DFT results

1. Ba4MgZnAs4 (#23), under biaxial strain of -1.5% in the (001) plane: DFT (PBE) electron effective mass 0.36 m_e
2. PtAuZn2Ge2 (#160): DFT (PBEsol) formation energy -0.24 eV/atom
3. AlB3N4 (#156), under biaxial strain of -2% in the (11-20) plane: DFT (PBE) electron effective mass 0.69 m_e
4. Ge9Si5 (#160), under biaxial strain of -1.6% in the (0001) plane: DFT (PBEsol) volume 21.1 Å³/atom
5. Ba2LaAsO6 (#225): DFT (LDA) (remark: doubtful) hole mass (harmonic mean over directions) 1.587 m_e
6. In2SeS (#160): PBEsol+D3 formation energy -0.55 eV/atom
7. InGa3Se4 (Cm), +1.5% uniaxial strain along [100]: PBE+D3(BJ) volume 26.0 Å³/atom
8. Sr2ZrTiO6 (#87): MACE-MPA-0 (machine-learned potential) formation energy -3.33 eV/atom
9. Cu3Cd3P4 (#215): PET-OMAD-S (machine-learned potential) formation energy 0.13 eV/atom
10. SnSi7 (#38), under biaxial strain of +2% in the (001) plane: DFT (LDA) energy relative to the unstrained cell 7.829 meV/atom, mean in-plane stress, positive in tension 2.937 GPa
11. CuCoNi2 (#216): DFT (r2SCAN) (remark: doubtful: it includes the strain energy of another functional's geometry) formation energy 0.13 eV/atom
12. In5AlN6 (#25): DFT (PBE) lowest optical phonon at the zone centre (negative if imaginary) 66.34 cm⁻¹